r2SCAN meta-GGA run on amorphous multicomponent oxide with In, Ga and Zn cations in a mole ratio of 1:1:2, Zn atom (bonded to 4 O; to 3 O without the defect; 3.61 Å from the defect) at an O vacancy with one H 3.7 Å away (charge -1; as H on metal; the missing O was bonded to 2 Ga and 1 Zn; the metals nearest to the vacant site are Zn at 1.4 Å, In at 1.9 Å, Zn at 2.3 Å, Ga at 3.0 Å and Zn at 3.3 Å) (remark: such values missed their lab check; a learned potential made the glass; metals trap two of the electrons, and in HSE06 such forms are almost never as stable as charge +1) finished: quadrupole coupling C_Q of ⁶⁷Zn = 28.4 MHz, field-gradient asymmetry η = 0.18
r2SCAN on HSE06 geometries run on bixbyite diindium trioxide in Ia3̄, No. 206, defect pair of N at the O position and Ti at the In position, charge +3, spin 1/2, on the In site with 6 O at a mean 2.19 Å, about C1 symmetry, nucleus: O with 1 N at 1.34 Å and 1 Ti at 1.98 Å, 1.34 Å from the atom with the most spin (remark: in a test radical the isotropic part was over 25% off the all-electron value) finished: isotropic ¹⁷O hyperfine coupling a = -41.1 MHz, axial ¹⁷O hyperfine coupling b (A∥ = a + 2b) = -45.0 MHz
r2SCAN-D4/SMD//B3LYP-D4 with 12 explicit outer waters run on aqueous complex formation ([Ge(H₂O)₄]^2+ + HPO₄^2- = [Ge(H₂PO₄)(OH)(H₂O)] + 2 H₂O), ligand, in any protonation state: phosphate (remark: the same calculation in ωB97M-V/SMD missed its lab check; the method's mean absolute error on like measurements is 2.9 log units) finished: log10 of the binding constant at 25 °C = 9.1
HSE06 hybrid DFT run on monoclinic zirconium(IV) oxide, Pd at the Zr position, charge +1, spin 1/2, about C1 symmetry, nucleus: Pd with 6 O at 1.94 to 2.11 Å, part of the defect, 2.0 Å from the atom with the most spin (remark: a lower, rearranged state exists) finished: net spin on the atom (in its Voronoi cell) = 0.052 electrons, net s spin on the atom (in its PAW sphere) = -0.001 electrons, net p spin on the atom (in its PAW sphere) = -0.003 electrons, net d spin on the atom (in its PAW sphere) = 0.055 electrons
r2SCAN meta-GGA run on cubic molybdenum in Im3̄m, No. 229, substitutional Cu-P pair (both on Mo sites), separated by 2.64 Å, their lattice sites by 2.73 Å, 3 host atoms adjacent to both, 108-site supercell finished: change in the relaxation volume on pairing = 0.3 Å³, largest displacement of a host atom = 0.06 Å, Bader charge of Cu = -0.31 e, shortest Cu-Mo distance = 2.72 Å, displacement of Cu off the lattice site = 0.08 Å, Bader charge of P = -0.98 e
r2SCAN ΔSCF on r2SCAN+rVV10 geometries run on bare Al(111) surface, surface Al atom (bonded to H and 9 Al; 0.2 Å above the adsorbate-free surface's top heavy atom) beside the adsorbed product of the step NH2* → NH* + H* (earlier: NH2 is adsorbed alone), at a coverage of 0.91/nm² (remark: its lab check passed, but had no case like this; the product may have lower forms) finished: core-level Al 2p3/2 binding energy (from the Fermi level, calibrated to one measured line) = 72.43 eV, core-level Al 2p3/2 binding-energy shift (relative to the substrate's own line) = -0.22 eV, initial-state part of the Al 2p3/2 shift (relative to the substrate's own line) = -0.33 eV, final-state (screening) part of the Al 2p3/2 shift (relative to the substrate's own line) = 0.11 eV
ωB97M-V/C-PCM//B3LYP-D4 run on Zr–O bond cleavage by HCl in the zirconium silicate cluster model Zr(OSiH₃)₂(OH)-OSiH₃ in aqueous solution, microsolvated by 3 additional waters, etchant at 1 mol L⁻¹ with its components already associated, alternative to the lowest-energy path found, new group first adds to the metal (remark: this method missed its lab check; the metal has fewer neighbors than in many solids, so may react far more easily than its film; the metal may hold too few waters; ωB97M-V's barriers on metals are below measured ones; forms with a further bridge, which can be much lower, were left out) finished: Gibbs energy barrier at 25 °C (largest rise from the reactants or any minimum reached first) = 101.1 kJ/mol
HSE06 ΔSCF on r2SCAN+rVV10 geometries run on hydroxylated monoclinic HfO2(-111), with 2.3 terminal OH, 2.3 bridging OH and 2.3 H2O per nm², N atom (in C6H18N3Zr; bonded to 2 C and Zr, and to Hf of the surface) of the adsorbed product of the step O-H* + Zr(NMe2)4 → O-Zr(NMe2)3* + HNMe2, coverage 0.76 per nm² (remark: its lab check passed, but had no case like this; the product may have lower forms) finished: core-level N 1s binding energy (from the vacuum level of the adsorbate-free surface, calibrated to one measured line) = 403.18 eV